Computed values

Compound; Space group; Case; Theory; Remark; Result
LuS(100) on top of SrSnO3(010); -; -; r2SCAN+rVV10; this method failed a lab check: work of separation; work of separation (WoS) 3.07 J/m^2
Cu(111) on top of Pt(111), lattice match 2; -; -; r2SCAN+rVV10; -; "work of separation (WoS) 4.01 J/m^2; minimum distance across the interface d_min 2.44 angstrom; contact potential across the interface -0.817 eV"
P63/mmc Mg(0001) on Cmcm YGe3(010), fit 4; -; -; r2SCAN+rVV10; -; minimum distance across the interface d_min 2.71 angstrom
Sn on InAs(001); -; -; r2SCAN with HSE06 band edges; "this method failed a lab check: a barrier's change between two contacts on one III–V crystal; this method failed a lab check: a barrier's change between two nitrides or other such compounds on Si or Ge"; "Ec − EF at the interface -0.759 eV; EF − Ev at the interface 1.01 eV"
Cr(110)/X2 oxyorthosilicate-structured Y2SiO5(−111) interface; -; -; r2SCAN+rVV10; this method failed a lab check: a work of adhesion's change between two substrates; "interfacial cleavage energy 1.61 J/m^2; Wad (capped at 2γ_metal) 1.61 J/m^2; equilibrium wetting angle θeq 119 °"
interface of InAs with In0.25Al0.75As0.1875Sb0.8125, strained to AlAs0.25Sb0.75 (001); -; -; HSE06 + spin-orbit coupling; -; "CBM of the second layer relative to the first layer 1.30 eV; VBM of the first layer relative to the second layer -0.300 eV; calculated bandgap of the first layer 0.307 eV; calculated bandgap of the second layer 1.31 eV"
Y3CoNi2Al3(21-30) slab; P-62m, No. 189; without spin polarization; r2SCAN; -; surface energy σ 1.56 J/m^2
Al2VO4; Imma, No. 74; -; r2SCAN; -; volume 9.6 Å3/atom
ScAl3(100) on top of MgO(100); -; -; r2SCAN+rVV10; -; "minimum distance across the interface d_min 2.16 angstrom; interface dipole potential step ΔV 3.31 eV"
CuCrO2(1-102) grown on BaZnOS(010); -; -; r2SCAN+rVV10 with HSE06 band edges; -; "VBM of the film relative to the substrate 0.614 eV; CBM of the film relative to the substrate 0.497 eV"
ThHf6ZrO16; P-42m, No. 111; -; r2SCAN; -; volume 14.7 Å3/atom
TiSb2(101)/In2O3(110) interface; -; -; r2SCAN+rVV10 with HSE06 band edges; this method failed a lab check: a barrier's change between two metals on one substrate; "Ec − EF at the interface -0.340 eV; EF − Ev at the interface 2.94 eV"
Al4CO4(110) grown on AlGaN2(010) [wurtzite (10-10)]; -; -; r2SCAN+rVV10 with HSE06 band edges; -; "VBM of the film relative to the substrate 0.555 eV; CBM of the film relative to the substrate 1.38 eV"
P3121 BeF2(10-11) on Fm-3m SrF2(110); -; -; r2SCAN+rVV10 with HSE06 band edges; -; "VBM of the film relative to the substrate -2.90 eV; CBM of the film relative to the substrate -0.902 eV"
TaP(001)/ZnSb2O6(100) interface; -; -; r2SCAN+rVV10 with HSE06 band edges; this method failed a lab check: a barrier's change between two metals on one substrate; "Ec − EF at the interface -0.528 eV; EF − Ev at the interface 3.34 eV"
PbHg4CdZn3Sn3O16; P2, No. 3; -; r2SCAN; -; net spin moment 0.00 Bohr magnetons per atom